Calculated properties

[r²SCAN] LiNi5Sn3 (Cmcm): modulus of rigidity = 41 GPa, modulus of elasticity in tension = 113 GPa
[r²SCAN] calcium magnesium titanium oxide (Ca3MgTi2O8) (P21/c): modulus of rigidity = 47 GPa, modulus of elasticity in tension = 122 GPa
[r²SCAN] La3SbN (Pm-3m): modulus of rigidity = 42 GPa, modulus of elasticity in tension = 108 GPa
[r²SCAN+rVV10] CuAu-ordered CuInTe2 (P-4m2): modulus of rigidity = 21 GPa, modulus of elasticity in tension = 57 GPa [experiment: CuInTe2 (chalcopyrite, I-42d): Young's modulus 64 GPa (ultrasound)]
[r²SCAN] O6Te2Zr (P21): modulus of rigidity = 24 GPa, modulus of elasticity in tension = 55 GPa
[r²SCAN] rubidium scandium zirconium nitride (RbSc4Zr3N8) (R-3m): modulus of rigidity = 117 GPa, modulus of elasticity in tension = 288 GPa
[r²SCAN+rVV10] mercury phosphide (HgP2) (P63/mmc): modulus of rigidity = 19 GPa, modulus of elasticity in tension = 47 GPa
[r²SCAN+rVV10] potassium neodymium sulfide (KNdS2) (R-3m): modulus of rigidity = 29 GPa, modulus of elasticity in tension = 72 GPa
[r²SCAN] lithium magnesium hafnium oxide (Li2MgHfO4) (P2/c): modulus of rigidity = 66 GPa, modulus of elasticity in tension = 167 GPa
[GGA-PBEsol] ZrTa4As (P4/nmm): modulus of rigidity = 62 GPa, modulus of elasticity in tension = 163 GPa
[r²SCAN+rVV10] potassium lanthanum indium telluride (K2La5In2Te6) (R-3m): modulus of rigidity = 19 GPa, modulus of elasticity in tension = 49 GPa
[r²SCAN+rVV10] zinc-blende BePo (F-43m): modulus of rigidity = 35 GPa, modulus of elasticity in tension = 86 GPa
[r²SCAN+D4] triclinic NbS3: modulus of rigidity = 26 GPa, modulus of elasticity in tension = 65 GPa
[r²SCAN] barium copper niobium oxide (Ba2CuNbO6) (Fm-3m): modulus of rigidity = 87 GPa, modulus of elasticity in tension = 218 GPa
[r²SCAN+D4] Bi2CdZnO4Cl2 (Pm): modulus of rigidity = 21 GPa, modulus of elasticity in tension = 54 GPa
[r²SCAN+rVV10] gallium tin telluride (Ga3SnTe4) (C2/m): modulus of rigidity = 11 GPa, modulus of elasticity in tension = 28 GPa
[r²SCAN] barium cerium oxide (BaCe2O4) (Pnma): modulus of rigidity = 45 GPa, modulus of elasticity in tension = 117 GPa
[r²SCAN+U] CuMg24O32V3Zn4 (Immm): modulus of rigidity = 114 GPa, modulus of elasticity in tension = 279 GPa
[r²SCAN+rVV10] barium nickel carbide (BaNiC2) (P4/mmm): modulus of rigidity = 24 GPa, modulus of elasticity in tension = 65 GPa
[r²SCAN] C5GaSbTi6 (P21/m): modulus of rigidity = 136 GPa, modulus of elasticity in tension = 329 GPa
[r²SCAN+rVV10] barium silver antimonide (BaAg3Sb2) (C2/m): modulus of rigidity = 17 GPa, modulus of elasticity in tension = 47 GPa
[r²SCAN+rVV10] ternary skutterudite Ge3Rh2Se3 (R-3): modulus of rigidity = 69 GPa, modulus of elasticity in tension = 173 GPa
[r²SCAN] manganese gallium tin arsenide (MnGa14SnAs16) (I-42m): modulus of rigidity = 43 GPa, modulus of elasticity in tension = 107 GPa
[r²SCAN+U+rVV10] Al7Cu6GeHO16 (Pm): modulus of rigidity = 47 GPa, modulus of elasticity in tension = 124 GPa
[GGA-PBEsol] cadmium zinc beryllium telluride (Cd2ZnBeTe4) (Pc): modulus of rigidity = 21 GPa, modulus of elasticity in tension = 54 GPa
[r²SCAN] nickel platinum aluminum silicide (Ni2PtAl2Si) (P-3m1): modulus of rigidity = 36 GPa, modulus of elasticity in tension = 101 GPa
[r²SCAN+rVV10] scandium zirconium phosphide (Sc3ZrP4) (Pm-3m): modulus of rigidity = 80 GPa, modulus of elasticity in tension = 195 GPa
[r²SCAN] Tb3Al2 intermetallic (P42/mnm): modulus of rigidity = 38 GPa, modulus of elasticity in tension = 95 GPa
[r²SCAN] yttrium platinum telluride (Y2PtTe2) (R-3m): modulus of rigidity = 9 GPa, modulus of elasticity in tension = 24 GPa
[r²SCAN] iron nickel silicide (Fe3Ni2Si3) (P63/mcm): modulus of rigidity = 86 GPa, modulus of elasticity in tension = 224 GPa
[r²SCAN+rVV10] lanthanum bismuth telluride (La4Bi3Te) (I4/mmm): modulus of rigidity = 31 GPa, modulus of elasticity in tension = 79 GPa
[r²SCAN] AlLaMgN4Si (P31): modulus of rigidity = 100 GPa, modulus of elasticity in tension = 248 GPa